{"compound": "alpha-quartz SiO2", "system": "Pt replacing Si (Pt_Si), charge 0, spin 1, about C2 symmetry, nucleus: O with 2 Si at 1.60 to 1.61 Å, 3.99 Å from the atom with the most spin, mean of 2 alike", "method": "r2SCAN on HSE06 geometries", "quadrupole coupling eQVzz/h of ¹⁷O [MHz]": -4.92, "net spin on the atom (in its Voronoi cell) [electrons]": 0.013}
{"compound": "m-HfO2", "system": "Mo replacing Hf (Mo_Hf), charge +1, spin 1/2, about C1 symmetry, nucleus: O with 1 Mo at 2.09 Å and 3 Hf at 2.19 to 2.30 Å, 2.09 Å from the atom with the most spin", "method": "r2SCAN on HSE06 geometries", "quadrupole coupling eQVzz/h of ¹⁷O [MHz]": -2.82, "net spin on the atom (in its Voronoi cell) [electrons]": 0.033}